| Formula | Symmetry | Theory | Remark | Surface energy [J/m2] |
|---|---|---|---|---|
| As2Se6S(20-1) | C2/m, no. 12 | r2SCAN+D4 | perhaps lowered by a distortion | 0.2 |